monoclinic HfTiNb2N4 [#10] was studied in SevenNet-0 (machine-learned potential), where its average volume per atom equals 10.9 Å³/atom.

Within PET-MAD-S 1.6 (machine-learned potential), trigonal In2AlP2As [#156] is found to have an average volume per atom of 24.8 Å³/atom.

Within r²SCAN+SOC, tetragonal BaPbHf2O6 [#123] (-2.4% biaxial strain in the (001) plane) is found to have a hole effective mass (harmonic mean over directions) of 0.512 m0, an E_strain of 21.44 meV atom⁻¹ and a direction-averaged in-plane stress σip (positive for tension) of -10.51 GPa.

Within LAK, WCrCN [I-4m2] is found to have a DOS near EF (about ±0.2 eV) of 0.419 states/eV per atom, a near-EF spin polarization of 13.04 % and a largest on-site spin moment of 2.694 μ_B.

rhombohedral SbBN2 [#160] was studied in PBEsol, where its a-axis lattice constant equals 2.885 Å, its c-axis length equals 17.53 Å, its density equals 6.330 g cm⁻³, its mean distance to the closest neighbouring atom equals 1.727 Å, its minimum first-shell coordination distance d_min of B equals 1.532 Å and its distance from B to its farthest first-shell neighbor equals 1.711 Å.

In experiments on unstrained Si3N4 (P63/m), the static permittivity is 7.9 (ceramic, hot-pressed, at 10 GHz). beta-silicon nitride (-0.5% uniaxial strain along [0001]) was studied in PBE, where its low-frequency dielectric constant equals 8.1.

hexagonal TiMoSe2Te2 [#187] was studied in LDA, where its DOS near EF (about ±0.2 eV) equals 0.533 states/eV per atom.

RbLiTa2O6 [Fm-3m] (on the lattice of CsLiTa2O6) was studied in PBEsol (remark: doubtful), where its hole effective mass (harmonic mean over directions) equals 1.568 m0.

trigonal CdHg2S3 [#156] was studied in LDA, where its average volume per atom equals 24.8 Å³/atom.

PbGe [F-43m] (on the lattice of SnGe) was studied in MACE-MPA-0 (machine-learned potential), where its modulus of rigidity (Hill average) equals 14.53 GPa, its Young's modulus E in the Hill approximation equals 41.20 GPa, its C11 equals 93.19 GPa, its C12 equals 78.81 GPa and its C44 equals 23.19 GPa.

Within PBEsol, orthorhombic NaLiMn2O4 [#25] is found to have a ΔEf of -1.78 eV/atom.

Within PBE+D3(BJ), trigonal cadmium telluride [#156] is found to have an energy relative to wurtzite of 308.3 meV atom⁻¹.